Computed values

r2SCAN on HSE06 geometries predicts that the (Sn_Hf–Sr_Hf) defect complex in baddeleyite-type HfO2 (defect charge -1, electron spin 1/2, point symmetry ~C1) (remark: this charge is never the stable one) has a total hafnium spin population of -0.02 electrons, a total oxygen spin population of 1.01 electrons, a total tin spin population of -0.01 electrons and a total strontium spin population of 0.01 electrons.
rev-vdW-DF2 predicts that the reaction SiH3Cl* → SiH3* + Cl* on Si-terminated CoSi2(111) precovered with 3.4 (EtCp) per nm² (1.49 nm² cell) (remark: this method missed its lab check on clean surfaces' barriers; the layer rearranges into a lower form than its reference; the surface itself rearranges; the layer has a lower arrangement that the search missed; no saddle, and the path may rise further) has a maximum energy along the proposed path relative to the separately adsorbed products of 2.38 eV.
RPBE on r2SCAN geometries gives Ca migration by the vacancy mechanism in Ta2C (space group P-3m1) (on Ta's site, paired with a vacancy of Ta, rich limits set by the pure elements or spontaneous vacancies, ignoring other compounds) (remark: the same calculation in r2SCAN missed its lab check; diffusion in real samples may be far faster) a diffusion activation energy at the equilibrium vacancy concentration under Ta-rich conditions of 7.91 eV and a diffusion activation energy at the equilibrium vacancy concentration under C-rich conditions of 6.92 eV.
rev-vdW-DF2 predicts that the band of the Ge-S stretch of SH bonded to Ge (2 modes per cell) at the reacting site after the step S-H* + Hf(NMe2)4 → S-Hf(NMe2)3* + HNMe2 on SH/H-terminated Ge(100)-(2×1) (one of each per dimer, all SH on the same side of the dimer row) (A_cell = 1.3 nm²) (remark: not checked against measurements; the product may have lower forms) has an infrared intensity I_⊥ (per cell, field perpendicular to the surface plane) of 3.3 km/mol.
r2SCAN+rVV10 gives a neutral Sn atom on Ga's site in clean GaN(000-1) with a 2×2 Ga-adatom reconstruction (lateral cell area of 1.05 nm²) (remark: the polar slab has an unscreened field; the reference has a trapped carrier, so it depends on that one's depth) a Bader charge of the Sn atom (in an adatom's place) of 1.26 e, a QTAIM charge of the Sn atom in the second atomic layer of 2.06 e, a net Bader charge on the Sn atom, fourth atomic layer of 2.04 e and a Bader charge of the Sn atom in the sixth atomic layer of 2.05 e.
binary-encounter-Bethe (BEB) theory on G0W0 levels//ωB97X-D3(BJ) gives gaseous Rh(C5Me5)(cod) (name: (1,5-cyclooctadiene)(pentamethylcyclopentadienyl)rhodium) (remark: not checked against measurements) a total electron-impact ionization cross section Q_ion(50 eV) of 55.9 Å², a total electron-impact ionization cross section Q_ion(70 eV) of 58.2 Å², a total electron-impact ionization cross section Q_ion(100 eV) of 56.1 Å², a total electron-impact ionization cross section Q_ion(200 eV) of 44.0 Å², a total electron-impact ionization cross section Q_ion(500 eV) of 25.6 Å² and a total electron-impact ionization cross section Q_ion(1000 eV) of 15.4 Å².
ωB97X-D3(BJ) predicts that the pre-reaction complex of the gas-phase ligand exchange SiF2(CH3)2 + Al(CH3)3 → SiF(CH3)3 + Al(CH3)2F (calculated as a singlet) has a separation of the aluminum and fluorine atoms between which the reaction forms a bond of 2.09 Å and a MBO of the Al–F bond that forms in the reaction of 0.25.
r²SCAN gives an In atom (bonded to 5 O; 3.61 Å from the defect) at an O vacancy (charge +2; the missing O was bonded to 2 In and 2 Zn; nearest metals In at 2.1 Å, Zn at 2.2 Å, In at 2.6 Å, Zn at 2.8 Å and In at 3.4 Å) in amorphous In-Ga-Zn-O (In:Ga:Zn = 5:1:3) (remark: such values missed their lab check, which had only other elements; a learned potential made the glass) a ¹¹⁵In NMR quadrupolar coupling parameter C_Q of 124 MHz and a η (EFG) of 0.42.